* YBiIn2O6 in P-3m1: MACE-MPA-0 (machine-learned potential) enthalpy of formation -2.11 eV/atom